Calculated properties

Q: What does LAK on r2SCAN geometries give for MgZnO₂ (Pmc21) with W replacing 12.5% of the Mg atoms, i.e. 2.6×10²¹ W atoms per cm³ (ordered alloy phase, periodic dopants in the neutral charge state, undoped r2SCAN lattice vectors, spin-orbit effects omitted) (remark: not checked against measurements; the host is distorted throughout the cell)?
A: The doping-induced valence band edge shift (aligned at the host cores) is -0.066 eV, the spectral weight retained by the valence band edge is 58 %, the tungsten character of the valence band edge is 0.3 % and the exchange splitting of the valence band maximum (minority minus majority spin) is 0.021 eV.

Task: estimate the HSE06 on r2SCAN geometries result for heavily Br-doped In₂O₃ (Ia-3) with 2.08% substitution on the O sublattice (9.5×10²⁰ cm⁻³) (non-SOC calculation, ordered array of neutral impurities, host at its undoped r2SCAN lattice constants) (remark: not checked against measurements).
Answer: doping-induced valence band edge shift (aligned at the host cores) -0.031 eV, spectral weight retained by the valence band edge 96 %, bromine character of the valence band edge 2.0 %, ΔEC on doping (host-core aligned) -0.106 eV, spectral weight PKm(k) of the conduction band edge state 98 % and Br-projected weight of the conduction-band edge 1.0 %

Q: What does LAK on r2SCAN geometries give for Zn₂SnO₄ (P₄₁₂₂) with 3.12% F substitution for O (1.5×10²¹ cm⁻³) (neutral periodic dopants (3 Zn, 1 Sn neighbours), undoped r2SCAN lattice, 1 site symmetry, no spin-orbit) (remark: not checked against measurements; another form is close in energy, and other methods may prefer it)?
A: The doping-induced valence band edge shift (aligned at the host cores) is -0.045 eV, the spectral weight retained by the valence band edge is 93 %, the fluorine character of the valence band edge is 0.1 %, the ΔEC on doping (host-core aligned) is -0.120 eV, the spectral weight PKm(k) of the conduction band edge state is 99 % and the F-projected weight of the conduction-band edge is 0.8 %.

Q: What does HSE06 on r2SCAN geometries give for tellurium-doped Si₃Ge (P-4m2) containing 3.8×10²⁰ cm⁻³ of substitutional Te_Ge (3.12% of that sublattice) (ordered alloy phase, periodic dopants in the neutral charge state, undoped r2SCAN lattice vectors, spin-orbit effects omitted) (remark: not checked against measurements)?
A: The doping-induced valence band edge shift (aligned at the host cores) is -0.039 eV, the spectral weight retained by the valence band edge is 99 %, the tellurium character of the valence band edge is 1.1 %, the ΔEC on doping (host-core aligned) is -0.321 eV, the spectral weight PKm(k) of the conduction band edge state is 68 % and the Te-projected weight of the conduction-band edge is 11 %.

Task: estimate the HSE06 on r2SCAN geometries result for ZnTe (F-43m) at 6.25% In occupancy of the Zn site (1.1×10²¹ In atoms per cm³) (regular array of uncharged dopant atoms, r2SCAN+rVV10-optimized cell of the undoped host, spin-orbit effects omitted) (remark: not checked against measurements; its carriers are neither clearly free nor bound).
Answer: doping-induced valence band edge shift (aligned at the host cores) 0.007 eV, spectral weight retained by the valence band edge 98 % and indium character of the valence band edge 0.8 %

Q: What does DFT-r2SCAN give for CdTe (F-43m) at a substitutional As doping level of 9.0×10²⁰ cm⁻³ (Te-site dopant fraction x = 6.25%) (regular array of uncharged dopant atoms, r2SCAN+rVV10-optimized cell of the undoped host, spin-orbit effects omitted) (remark: not checked against measurements)?
A: The doping-induced valence band edge shift (aligned at the host cores) is 0.119 eV, the spectral weight retained by the valence band edge is 94 %, the arsenic character of the valence band edge is 8.2 %, the ΔEC on doping (host-core aligned) is 0.024 eV, the spectral weight PKm(k) of the conduction band edge state is 100 % and the As-projected weight of the conduction-band edge is 3.0 %.

Q: What does HSE06 on r2SCAN geometries give for cubic SrTiO3 (Pm-3m) with H on 4.17% of the O sites (2.1×10²¹ cm⁻³) (periodic array of neutral dopants, at the undoped r2SCAN lattice, no spin-orbit coupling) (remark: not checked against measurements)?
A: The doping-induced valence band edge shift (aligned at the host cores) is -0.112 eV, the spectral weight retained by the valence band edge is 80 %, the hydrogen character of the valence band edge is 0.0 %, the ΔEC on doping (host-core aligned) is 0.109 eV, the spectral weight PKm(k) of the conduction band edge state is 99 % and the H-projected weight of the conduction-band edge is 0.0 %.

Q: What does TASK on r2SCAN geometries give for CdTe (F-43m) with Al on 3.12% of the Cd sites (4.5×10²⁰ cm⁻³) (periodic array of neutral dopants, at the undoped r2SCAN+rVV10 lattice, no spin-orbit coupling) (remark: not checked against measurements)?
A: The doping-induced valence band edge shift (aligned at the host cores) is -0.063 eV, the spectral weight retained by the valence band edge is 97 %, the aluminum character of the valence band edge is 0.1 %, the ΔEC on doping (host-core aligned) is -0.091 eV, the spectral weight PKm(k) of the conduction band edge state is 98 % and the Al-projected weight of the conduction-band edge is 1.9 %.

Task: estimate the DFT-r2SCAN result for SiGe (F-43m) at 6.25% Mg occupancy of the Si site (1.5×10²¹ Mg atoms per cm³) (ordered alloy phase, periodic dopants in the neutral charge state, undoped r2SCAN lattice vectors, spin-orbit effects omitted) (remark: not checked against measurements).
Answer: doping-induced valence band edge shift (aligned at the host cores) 0.407 eV, spectral weight retained by the valence band edge 75 %, magnesium character of the valence band edge 2.5 %, ΔEC on doping (host-core aligned) 0.149 eV, spectral weight PKm(k) of the conduction band edge state 94 % and Mg-projected weight of the conduction-band edge 0.8 %

Task: estimate the DFT-r2SCAN result for Ge (Fd-3m) doped with 1.56 at.% substitutional Mg (6.8×10²⁰ cm⁻³) (periodic neutral impurities, r2SCAN lattice of the undoped host, spin-orbit coupling neglected, conduction band minimum taken at the L point) (remark: not checked against measurements).
Answer: doping-induced valence band edge shift (aligned at the host cores) 0.204 eV, spectral weight retained by the valence band edge 84 %, magnesium character of the valence band edge 1.3 %, ΔEC on doping (host-core aligned) 0.077 eV, spectral weight PKm(k) of the conduction band edge state 90 % and Mg-projected weight of the conduction-band edge 0.2 %

Q: What does HSE06 on r2SCAN geometries give for 3C-SiC (space group F-43m) doped with 1.5×10²¹ cm⁻³ Mn occupying 3.12% of the Si sites (non-SOC calculation, ordered array of neutral impurities, host at its undoped r2SCAN lattice constants) (remark: not checked against measurements)?
A: The doping-induced valence band edge shift (aligned at the host cores) is -0.149 eV, the spectral weight retained by the valence band edge is 81 %, the manganese character of the valence band edge is 2.5 % and the exchange splitting of the valence band maximum (minority minus majority spin) is 0.077 eV.

Q: What does DFT-r2SCAN give for Sb-doped cubic SrTiO₃ (Pm-3m) with 6.25% of the Ti sites substituted (1.0×10²¹ cm⁻³) (non-SOC calculation, ordered array of neutral impurities, host at its undoped r2SCAN lattice constants) (remark: not checked against measurements; forms that distort the whole host were lower)?
A: The doping-induced valence band edge shift (aligned at the host cores) is -0.075 eV, the spectral weight retained by the valence band edge is 100 %, the antimony character of the valence band edge is 0.0 %, the ΔEC on doping (host-core aligned) is 0.111 eV, the spectral weight PKm(k) of the conduction band edge state is 90 % and the Sb-projected weight of the conduction-band edge is 0.1 %.